DFT results

Q: What does spin-polarised G0W0@HSE06 (with PBEsol+U's spin-orbit coupling added) give for CaNiO2 (Fd-3m) (start: HSE06)?
A: The G0W0(HSE06) quasiparticle gap including SOC is 5.59 eV, the CBM spin splitting (G0W0+SOC, HSE06 starting point) is 0.17 eV and the onset of unoccupied d states measured from EC (G0W0+SOC, HSE06 starting point) is 0.21 eV.

Q: What does HSE06 give for Cs2SnBiAs (Ima2)?
A: The calculated minimum direct energy gap is 1.32 eV.

Q: What does r²SCAN give for Rb5Na7Lu4F24 (P2)?
A: The formation enthalpy is -3.53 eV per atom.

Q: What does r²SCAN give for CaWAs2 (P6_3/mmc)?
A: The formation enthalpy is -0.61 eV per atom.

Task: estimate the r²SCAN result for Hf2BeSi (P2_1/m).
Answer: formation enthalpy -0.66 eV per atom

Task: estimate the r2SCAN+D4 result for NH4CuCl2 (I-4).
Answer: volume 11.6 Å3/atom

Task: estimate the HSE06 result for Ca2SbI (I4_1/amd).
Answer: calculated bandgap 1.77 eV

Task: estimate the r²SCAN result for LiAgSb (F-43m).
Answer: volume 22.4 Å3/atom